Calculated properties

substitutional Ag on the Al site at the Σ3 (111)[1-10] symmetric tilt grain boundary of CsCl-type RhAl, substitutional at the most open Al site, one solute per 0.61 nm²
functional: DFT (r2SCAN)
remark: not checked against measurements
bulk-to-segregation-site energy difference for the solute, substitutional in bulk RhAl as reference (negative = exothermic segregation): -0.48 eV